SOGGA gives orthorhombic Li4TeSeO8 (P222_1) (remark: doubtful: it includes the strain energy of another functional's geometry) an enthalpy of mixing ΔH_mix from the P4122 end members Li2TeO4 and Li2SeO4 of 6.951 meV/atom.